DFT results

When CuAu-type InGaP2 (+2% biaxial strain in the (001) plane, other dimensions held) is calculated with PET-OMat-S (machine-learned potential), the strain-induced change in total energy is 8.327 meV per atom and the half-trace of the in-plane stress tensor (compression negative) is 2.683 GPa.
We ran r²SCAN on a sheet of CaCdCl4 (-1.5% uniaxial strain in its plane, at right angles to a shortest lattice vector) and found that its VBM depth below vacuum is 8.46 eV.
We ran GGA-PBE on spinel MgGa2O4 (+2% biaxial strain in the (001) plane, other dimensions held) and found that its average electron effective mass is 0.27 m0.
We ran vdW-DF-C09 on PdS2 (space group Pbca) (-1.6% biaxial strain in the (001) plane) (remark: doubtful) and found that its electronic density of states near the Fermi level (within about 0.4 eV) is 0.243 states/eV per atom.
We ran GGA-PBEsol on cuprite-type Ag2O and found that its elastic constant C44 is -2.13 GPa.
When LiMnRhO4 (space group Imma) (-1% uniaxial strain along [100]) is calculated with PBE+U, the largest atomic spin magnetic moment is 3.019 μ_B.
When Pb3Zn2SeTe4 (space group C2/m) is calculated with r²SCAN, the volume per atom is 32.3 Å³/atom.
When Mg3CdS4 (space group P-43m) (-1.5% biaxial strain in the (111) plane) is calculated with GGA-PBEsol, the harmonic mean of the directional hole effective masses is 0.589 m0, the strain-induced change in total energy is 3.486 meV per atom and the half-trace of the in-plane stress tensor (compression negative) is -1.552 GPa.
When a sheet of GeSb2Te4 is calculated with GGA-PBE, the mean NN distance is 3.004 angstrom, the thickness between the outermost atoms is 10.86 angstrom, the unit cell dimension a is 4.287 angstrom and the ⟨d⟩ from the Sb site to its 6 NNs is 3.101 angstrom.
We ran PBE+D3(BJ) on LiH2N (space group P-421m) and found that its ΔE relative to I-4 is 15.88 meV per atom.
When Ni3Sn3Sb (space group Cm) (+1.5% biaxial strain in the (100) plane, other dimensions held) is calculated with PET-OMat-S (machine-learned potential), the strain-induced change in total energy is 5.794 meV per atom and the half-trace of the in-plane stress tensor (compression negative) is 3.216 GPa.
We ran r²SCAN on AgCuAl2 (space group P4mm) (remark: doubtful) and found that its average Fermi velocity is 9.209 10⁵ m/s.
When ZrSi2N4 (space group R3m) is calculated with GGA-PBEsol (remark: without LO-TO splitting), the top zone-centre optical mode is 918 cm^-1.
When SrNbPS6 (space group P312) is calculated with RPBE, the calculated bandgap is 0.00 eV.
We ran GGA-PBE on PbNdZnTaO6 (space group F-43m) and found that its volume per atom is 13.1 Å³/atom.
We ran RPBE on IrCoNiSi6 (space group I4mm) (remark: doubtful: it includes the strain energy of another functional's geometry) and found that its formation energy is -0.39 eV per atom.